We ran HSE06 on r²SCAN+rVV10 geometries on a freestanding Hf0.5Zr0.5O2 membrane with (100) faces and 6 cation layers, derived from the polar oIII polymorph (Pca2_1) (clean slab, polar axis along c, alternating Hf/Zr layers, in-plane lattice constants optimized, areas and face polarity labels taken from the as-cut slab) (remark: not checked against measurements; the film left that phase as it relaxed, and what it became depends on the search) and found that its surface excess energy per unit area relative to the parent crystal, averaged over both sides is 0.861 J/m² and its relative energy ΔE referenced to monoclinic P21/c bulk is 294.9 meV per cation.

We ran LDA on r²SCAN+rVV10 geometries on a free-standing (0001) film of 6 cation layers cut from wurtzite (P63mc) GaN (2×2 cell, with 1 × (Cl⁻ added on the positive face and H⁺ added on the negative face) per 35 Å² cell) (remark: not checked against measurements; unsure, as the film's gap is nearly or fully closed in r2SCAN+rVV10; without spin, though a triplet is lower in r2SCAN+rVV10; includes the effect of the field from its faces' net charge; it may have no barrier to the lower form; only metastable) and found that its slab energy in excess of the bulk crystal and free HCl at 0 K, divided by the total area of both surfaces is 1.949 J/m², its energy with respect to bulk wurtzite (P63mc) and gas-phase HCl at 0 K is 356.1 meV per cation and its ΔE per surface charge pair added by HCl uptake, vs. the bare slab (negative if favorable) is -5.588 eV.